DFT results

* Sc₄In₂O₉ in P-3c1: r²SCAN (remark: without LO-TO splitting) ω_max(Γ) 676 cm^-1
* gadolinium aluminum garnet (Gd₃Al₅O₁₂): r²SCAN (remark: without LO-TO splitting) ω_max(Γ) 851 cm^-1
* LBO (lithium triborate): r²SCAN (remark: without LO-TO splitting) ω_max(Γ) 1512 cm^-1
* KNa2YSi6O15 in Imma: r²SCAN (remark: without LO-TO splitting) ω_max(Γ) 1142 cm^-1
* Cs3FeSe3 in Cmce: r2SCAN+rVV10 (remark: has imaginary modes; without LO-TO splitting) ω_max(Γ) 276 cm^-1
* antiperovskite Mg₃AsN in Pm-3m: r²SCAN (remark: has imaginary modes; without LO-TO splitting) ω_max(Γ) 560 cm^-1
* AlAsTe in Pca2₁: r²SCAN (remark: without LO-TO splitting) ω_max(Γ) 289 cm^-1
* CrSbS₄ in C2/m: r2SCAN+rVV10 (remark: without LO-TO splitting) ω_max(Γ) 377 cm^-1
* GeVF₄ in Pmn2₁: r2SCAN+U (remark: has imaginary modes; without LO-TO splitting) ω_max(Γ) 500 cm^-1
* La₂CuN₂F₂ in I4/mmm: r²SCAN (remark: without LO-TO splitting) ω_max(Γ) 500 cm^-1
* Gd₅V₂O₁₂ in C2: r2SCAN+U (remark: without LO-TO splitting) ω_max(Γ) 756 cm^-1
* LaCu₃O₄ in Pm-3n: r²SCAN (remark: without LO-TO splitting) ω_max(Γ) 562 cm^-1
* Bi₅Al₃Cl₁₂ in R-3c: r2SCAN+rVV10 (remark: without LO-TO splitting) ω_max(Γ) 508 cm^-1
* NiV3O8 in C2: r2SCAN+U (remark: without LO-TO splitting) ω_max(Γ) 985 cm^-1
* CaBi(BO₃)₂ in R-3: r²SCAN (remark: without LO-TO splitting) ω_max(Γ) 1206 cm^-1
* Ag₂AlBSe₄ in I-4: r²SCAN (remark: without LO-TO splitting) ω_max(Γ) 537 cm^-1